First-principles data

Compound & Symmetry & System & Theory & Result \\
\hline
tetragonal In$_2$TeSe$_4$ & I4/m, no. 87 & - & r2SCAN+rVV10 & lattice thermal conductivity in its best direction at 300 K by the Boltzmann equation in r2SCAN 3.94 W/(m K) \\
cubic gold tantalum telluride Au$_3$TaTe$_4$ & P-43m, no. 215 & temperature: 300 & r2SCAN+rVV10 & lattice thermal conductivity in its best direction at 300 K by the Boltzmann equation in r2SCAN 1.84 W/(m K); mean lattice thermal conductivity with one isotope of each element at 300 K by the Boltzmann equation in r2SCAN 1.85 W/(m K); share of the heat-carrying phonons' scattering that is by four-phonon collisions at 300 K by the Boltzmann equation in r2SCAN 20.0 %; free path beyond which half of the heat is carried at 300 K by the Boltzmann equation in r2SCAN 93.1 nm; lattice thermal conductivity along a at 300 K by the Boltzmann equation in r2SCAN 1.84 W/(m K); lattice thermal conductivity along b at 300 K by the Boltzmann equation in r2SCAN 1.84 W/(m K) \\
YRhTe & F-43m & temperature: 300 & DFT-r2SCAN & lattice thermal conductivity in its best direction at 300 K by the Boltzmann equation in r2SCAN 7.24 W/(m K); mean lattice thermal conductivity with one isotope of each element at 300 K by the Boltzmann equation in r2SCAN 7.35 W/(m K); share of the heat-carrying phonons' scattering that is by four-phonon collisions at 300 K by the Boltzmann equation in r2SCAN 12.3 %; free path beyond which half of the heat is carried at 300 K by the Boltzmann equation in r2SCAN 25.6 nm; lattice thermal conductivity along a at 300 K by the Boltzmann equation in r2SCAN 7.24 W/(m K); lattice thermal conductivity along b at 300 K by the Boltzmann equation in r2SCAN 7.24 W/(m K) \\
Cu2WSe4 & I-42m & temperature: 300 & r2SCAN+rVV10 & lattice thermal conductivity in its best direction at 300 K by the Boltzmann equation in r2SCAN 6.25 W/(m K); mean lattice thermal conductivity with one isotope of each element at 300 K by the Boltzmann equation in r2SCAN 4.71 W/(m K); share of the heat-carrying phonons' scattering that is by four-phonon collisions at 300 K by the Boltzmann equation in r2SCAN 12.1 %; free path beyond which half of the heat is carried at 300 K by the Boltzmann equation in r2SCAN 49.2 nm; lattice thermal conductivity along a at 300 K by the Boltzmann equation in r2SCAN 6.25 W/(m K); lattice thermal conductivity along b at 300 K by the Boltzmann equation in r2SCAN 6.25 W/(m K) \\